HSE06 predicts that Cs<sub>2</sub>RhF<sub>6</sub> (space group P-3m1) has a formation enthalpy of -2.4 eV per atom.
PBEsol predicts that V<sub>4</sub>CdO<sub>10</sub> (space group Amm2) has a density of states within about 0.4 eV of the Fermi energy of 0.244 states/eV per atom, a spin polarization near the Fermi level of 83.10 % and a maximum site-projected spin moment of 0.546 Bohr magnetons.
LDA predicts that a 2D sheet of GeScGaTe<sub>4</sub> has a density of states within about 0.2 eV of the Fermi energy of 0.403 states/eV per atom.
HSE06 gives FeRhO4 (space group I41md) a magnetic moment of 0.0 μB per atom.
r2SCAN gives SrPbHf<sub>2</sub>O<sub>6</sub> (space group P4/mmm) (remark: doubtful) a reciprocal of the direction-averaged inverse hole effective mass of 1.496 m_0.
PBEsol predicts that Ga2Al4Sb3As3 (space group P3m1) (remark: without LO-TO splitting) has a top zone-centre optical mode of 351 cm-1.
HSE06 gives Eu (space group P6<sub>3</sub>/mmc) a bulk modulus B<sub>0</sub> of 11 GPa. Experiment gives Eu (Im-3m) a bulk modulus of 8.3 GPa.
r2SCAN predicts that MnFe<sub>3</sub>B<sub>4</sub> (space group C2/m) has a D<sub>calc</sub> of 6.749 g cm⁻³, a nearest-neighbor distance averaged over all atoms of 1.967 Å, a length of lattice vector a of 5.859 Å, a lattice parameter b of 5.862 Å, a c of 8.156 Å and a lattice parameter β (conventional cell) of 111.0 °.